First-principles data

[DFT-LDA] ordered Cd0.5Hg0.5Se in P4/mmm, no. 123, pressurized to 1.5 GPa: mean density of states in a window of roughly ±0.4 eV centred on EF = 0.406 states/eV per atom
[PET-OMAD-S (machine-learned potential)] Zr4AuHgC2 in P-6m2 (remark: without LO-TO splitting): highest phonon wavenumber at q = 0 (without LO–TO splitting) = 563 cm⁻¹